1. an As vacancy near the interface of pseudomorphic Al0.25Ga0.75As on GaAs(001), 6.4 Å into the GaAs from interface 1, at a site bonded to 4 Ga: hybrid DFT (HSE06) (remark: one site in one model; a metastable level; this method missed its lab check) transition level above valence band of Al0.25Ga0.75As (+1/0) 0.89 eV, transition level below conduction band of Al0.25Ga0.75As (+1/0) 0.68 eV, transition level above valence band of GaAs (0/-1) 0.60 eV, transition level below conduction band of GaAs (0/-1) 0.65 eV, transition level above valence band of Al0.25Ga0.75As (0/-1) 0.74 eV, transition level below conduction band of Al0.25Ga0.75As (0/-1) 0.83 eV